First-principles data

Formula	Symmetry	System	observed	Functional	Result
Zr2Ti3Ge4	P21/c	(100) surface	-	r2SCAN meta-GGA	surface energy σ 1.75 J/m2
wurtzite-stannite Cu2CdGeS4	#31	-	band gap 2.05 eV (orthorhombic)	an optimally tuned hybrid with spin-orbit coupling	calculated band-gap energy 1.85 eV
ThNF	#166	-	-	r²SCAN+rVV10	ρ 9.41 g/cm^3; energy above the convex hull of competing phases -118 meV per atom; atomization energy per atom 7.15 eV atom⁻¹
Ti5TaC3	#12	-	-	r2SCAN meta-GGA	enthalpy of formation -0.73 eV atom⁻¹
Sc3Os2Tl	P4/mmm	-	-	r2SCAN meta-GGA	net magnetization 0.00 μB/atom
Ni8TiSn7(BO3)16	R-3	-	-	r²SCAN+U	shear elastic modulus 93 GPa; Young's modulus 237 GPa
Ti6CO2 (11-21)	#162	-	-	DFT (PBEsol)	work function φ 3.73 eV
AuInSe2	#121	-	-	r2SCAN meta-GGA	shear elastic modulus 9 GPa; Young's modulus 23 GPa
HgSbAs	#160	-	-	r²SCAN+rVV10	shear elastic modulus 10 GPa; Young's modulus 26 GPa
Ti3Ta2B6 (010)	#65	-	-	r2SCAN meta-GGA	E_ads(H) from r2SCAN -1.17 eV
Ti5GaSb2 (112)	#140	-	-	r2SCAN meta-GGA	surface energy σ 1.73 J/m2
Ti3ReTc2 (103)	#123	slab: large	-	r2SCAN meta-GGA	E_ads(F) from r2SCAN -2.282 eV